Calculated properties

| Crystal | Functional | Remark | ΔE‡ from the separately adsorbed reactants [eV] |
|---|---|---|---|
| conversion of surface-bound N(CH3)2 and CH3OH into surface-bound HN(CH3)2 and CH3O on Mo(111) | optB88-vdW//rev-vdW-DF2 | the same calculation in rev-vdW-DF2 missed its lab check | 0.20 |